{"formula": "Al4BP5", "sg": "R3m, no. 160", "xc": "DD-r2SCANH", "computed smallest direct gap [eV]": 2.052}
{"formula": "Rb4H4TeS3", "sg": "P1, no. 1", "case": "fixed K4H4TeS3 cell", "xc": "PBE0", "computed smallest direct gap [eV]": 2.939}
{"formula": "Fr6Se2IBr", "sg": "P-6m2, no. 187", "case": "(0001) plane strained biaxially by -2%", "xc": "HSE06", "computed smallest direct gap [eV]": 2.318}
{"formula": "Sn3Si5", "sg": "R3m", "case": "at 4 GPa", "xc": "HSE06", "computed smallest direct gap [eV]": 0.691}